Ba$_2$MgS$_3$ (P-3m1, #164)
functional: PET-MAD-S 1.6 (machine-learned potential)
Hill shear modulus: 23.96 GPa
E$_{Hill}$: 62.46 GPa
elastic constant C$_{11}$: 74.16 GPa
elastic constant C$_{12}$: 41.67 GPa
elastic constant C$_{13}$: 38.18 GPa
elastic constant C$_{33}$: 94.22 GPa

SrFe2Sb2 (P-3m1), on the lattice of SrMn2Sb2
functional: PBEsol+SOC
electronic density of states near the Fermi level (within about 0.2 eV): 0.787 states/eV per atom
maximum site-projected spin moment: 2.566 μB
maximum on-site orbital magnetic moment (absolute value): 0.106 μB

MgHg$_2$Se$_2$Te (Imm2, #44)
functional: r²SCAN
calculated E$_g$ (direct): 0.420 eV

Al$_5$N$_2$As$_2$Sb (R3m, #160), constrained to the Ga$_5$N$_2$As$_2$Sb lattice
functional: r2SCAN+SOC
remark: doubtful
electronic density of states near the Fermi level (within about 0.2 eV): 0.057 states/eV per atom

Mn$_2$Pb$_3$Se$_2$Te$_3$ (R3m, #160)
functional: DFT-LDA
remark: not the ground state
maximum site-projected spin moment: 4.501 μB

WMoIrAl (F-43m, #216)
functional: r²SCAN
remark: without LO-TO splitting
highest Γ-point phonon frequency: 315 cm^-1

CsMg$_4$As$_3$ (P4/mmm, #123)
functional: HSE
calculated E$_g$ (direct): 1.959 eV

CdInGaSe$_2$Te$_2$ (C2, #5), uniaxial [001] strain of +1.2%
functional: GGA-PBEsol
calculated band gap: 0.90 eV

VNi2Zn (P4/mmm)
functional: GGA-PBEsol
electronic density of states near the Fermi level (within about 0.2 eV): 0.636 states/eV per atom
avg. Fermi velocity v$_F$: 3.874 10⁵ m/s
Hill shear modulus: 89.53 GPa
E$_{Hill}$: 233.3 GPa
elastic constant C$_{11}$: 341.2 GPa
elastic constant C$_{12}$: 92.03 GPa

Na$_3$AgTe (P6$_3$/m, #176)
functional: r²SCAN
remark: doubtful
electronic density of states near the Fermi level (within about 0.2 eV): 0.190 states/eV per atom

AlLaSn (P4/nmm, #129)
functional: HSE
remark: doubtful: it includes the strain energy of another functional's geometry
enthalpy of formation: -0.51 eV atom⁻¹

B2Al2NAs3 (C2)
functional: HSE
enthalpy of formation: -0.27 eV atom⁻¹

Mg$_6$LaTi (P4/mmm, #123)
functional: r²SCAN
remark: not the ground state
average volume per atom: 23.8 Å³ per atom

ScZr$_2$Al (P4/mmm, #123)
functional: r²SCAN
room-temperature resistivity: 55.7 uOhm cm

Gd$_5$YAg$_4$Al$_2$ (I4/mmm, #139)
functional: HSE
average volume per atom: 24.7 Å³ per atom

ZrAgIn$_2$ (P4/mmm, #123)
functional: r²SCAN
average volume per atom: 20.8 Å³ per atom

La$_2$NiSi (R3m, #160)
functional: GGA-PBEsol
elastic constant C$_{13}$: 40.69 GPa
elastic constant C$_{33}$: 47.22 GPa
elastic constant C$_{44}$: 55.40 GPa
Drude plasma energy ħω_p averaged over directions: 2.592 eV
unscreened plasma energy in the basal plane: 2.640 eV
⟨ρλ⟩ (orientational average): 24.07 10⁻¹⁶ Ω m²

SrSc$_2$S$_4$ (I422, #97)
functional: r2SCAN+D3(BJ)-ATM
ε$_s$: 12.0

Pd2In3 (P-3m1), +2.4% uniaxial strain along [0001], other dimensions held
functional: GGA-PBEsol
remark: doubtful: the k-mesh, or the interpolation on it, may be too coarse; without LO-TO splitting
highest Γ-point phonon frequency: 171 cm^-1

ordered CuGa$_{0.5}$Al$_{0.5}$Te$_2$ (I-42m, #121)
functional: PET-OMAD-S+D3(BJ) (machine-learned potential)
average volume per atom: 26.0 Å³ per atom

Hg$_3$In$_3$As$_2$PSe$_3$ (Cm, #8), +1.5% isotropic strain within the (010) plane
functional: HISS+SOC
average volume per atom: 28.2 Å³ per atom

Ag3Cu2 (C2/m)
functional: GGA-PBEsol
electronic density of states near the Fermi level (within about 0.4 eV): 0.279 states/eV per atom
maximum phonon frequency at Γ (simulation cell): 191.8 cm^-1

Si$_6$Ge$_5$C (P31m, #157)
functional: GFN1-xTB (tight binding)
maximum phonon frequency at Γ (simulation cell): 524.7 cm^-1
ΔE$_{mix}$ vs. P63mc SiC and P63mc SiGe: 36.63 meV per atom

TiV$_2$Cr (P4/mmm, #123)
functional: MACE-MPA-0 (machine-learned potential)
lowest optical phonon frequency at Γ (imaginary shown as negative): 105.6 cm^-1